TM run on AgCaSbO4 in I-4 finished: mean electron effective mass = 0.46 m_e